{"formula": "KTe (11-20) surface", "sg": "P63/mmc", "case": "13.9 Å film", "xc": "DFT-LDA", "conduction band minimum below the vacuum level [eV]": 3.35}
{"formula": "PdSe (101) surface", "sg": "P42/mmc", "case": "6.3 Å film", "xc": "v2-sregTM", "conduction band minimum below the vacuum level [eV]": 4.88}